vdW-DF2 gives Li5H4F (space group R-3m) an energy of formation of -1.10 eV/atom.